Simulation summary

ReMn2 (Fd-3m) by GGA-PBE -> bulk modulus 327 GPa